DFT results

Within PBE, ScBi2FeO6 (R3) is found to have a lattice constant a of 5.714 Å, a c-axis length of 14.40 Å, a density of 7.519 g/cm³, an average nearest-neighbor distance ⟨dNN⟩ of 2.071 Å, a min. Fe–1NN distance of 1.980 Å and a longest Fe–neighbour distance in the first coordination sphere of 2.199 Å.

monoclinic ordered GeS₀.₂Te₀.₈ (#8) (biaxially strained by +2.4% in the (001) plane, cell otherwise fixed) was studied in LDA, where its computed smallest direct gap equals 0.748 eV.